Calculated properties

formula, case, theory, remark, mixing enthalpy ΔH_mix with respect to GeBiSbSe4 and GeBiAsSe4 in the same 2D structure [meV atom⁻¹]
Ge3Bi3SbAs2Se12, atomically thin sheet, SevenNet-l3i5+D3(BJ) (machine-learned potential), doubtful: the cell and its end members may not have kept one structure, -4.028